## Bi3 Sb1 Te6, neutral antimony-on-bismuth antisite defect (site 1 of 3) in a sheet, periodic cell with 20 atoms
HSE06 results
remark: doubtful
valence band maximum below the vacuum level: 5.6 eV